Calculations on Mo substituting for Si at the coincidence interface of tetragonal MoSi2(110) with N-terminated TiN(111) (most stable site, one antisite atom per 0.71 nm², matched at 4:9 surface cells, rotated by 0.1°, TiN strained by 0.9% and 0.6%) with r²SCAN (remark: an idealized interface, with no sites tried inside the TiN) yield a shortest Mo-N distance from the antisite atom of 1.99 Å, a shortest Mo-Si distance from the antisite atom of 2.48 Å, a Bader charge of the Mo antisite atom of 1.06 e, a Hirshfeld magnetic moment of the Mo antisite atom of 0.00 μB and a Voronoi volume of the Mo antisite atom of 13.0 Å³.